First-principles data

| formula | symmetry | system | method | result |
|---|---|---|---|---|
| ordered Pb2SnS1.5Se1.5 | Cm, no. 8 | -1.5% biaxial strain in the (100) plane | optB88-vdW | energy relative to the unstrained cell 1.709 meV/atom; mean in-plane stress, positive in tension -0.499 GPa |
| In2LaNaI6 | R3, no. 146 | -3% uniaxial strain along [0001] | PET-OMat-S (machine-learned potential) | energy relative to the unstrained cell 1.044 meV/atom; uniaxial stress, positive in tension -0.232 GPa |